Calculated properties

According to r2SCAN, Ca1 O6 Rh1 Y2 [P2₁/c, #14] has a mean Bader charge (Ca) of 1.53 e, a mean Bader charge (Y) of 2.23 e, a mean Bader charge (Rh) of 1.62 e and a mean Bader charge (O) of -1.27 e.
At the r2SCAN+rVV10 level, Au1 Br2 Cl3 Rb6 [C2/m, #12] shows a mean Bader charge (Rb) of 0.84 e, a mean Bader charge (Au) of -0.78 e, a mean Bader charge (Br) of -0.83 e and a mean Bader charge (Cl) of -0.86 e.
According to r2SCAN+rVV10, C₇H₄Cl₄FGaO [P2₁/m, #11] has a mean Bader charge (Ga) of 1.72 e, a mean Bader charge (H) of 0.12 e, a mean Bader charge (C) of 0.23 e, a mean Bader charge (O) of -1.22 e, a mean Bader charge (Cl) of -0.49 e and a mean Bader charge (F) of -0.68 e.
At the r2SCAN level, I6 K2 O18 Ti1 [R3̄, #148] shows a mean Bader charge (K) of 0.90 e, a mean Bader charge (Ti) of 2.40 e, a mean Bader charge (I) of 2.72 e and a mean Bader charge (O) of -1.14 e.